First-principles data

| crystal | functional | remark | bond dissociation enthalpy at 298 K [kJ/mol] |
|---|---|---|---|
| gas-phase reaction GaHBr2 → GaHBr + Br | CCSD(T)//PBE0-D3(BJ) | not checked against measurements | 366.6 |
| gas-phase reaction Al(SMe)3 → Al(SMe)2 + SMe | ωB97M-V//PBE0-D3(BJ) in PySCF | not checked against measurements | 374.0 |